formula, functional, density of states within about 0.2 eV of the Fermi level [states/eV per atom], mean Fermi velocity [10⁵ m/s], spin polarisation near the Fermi level [%], largest spin moment on one atom [μB]
L12 PtNi3, PBE, 1.635, 2.508, -67.39, 0.719